DFT results

gaseous NbI2, name: niobium diiodide / ωB97X-D3(BJ) / Hirshfeld atomic charge of Nb 0.36 e / Hirshfeld charge on each I atom -0.18 e / Nb Hirshfeld spin population 2.94 / Hirshfeld spin population on each I atom 0.03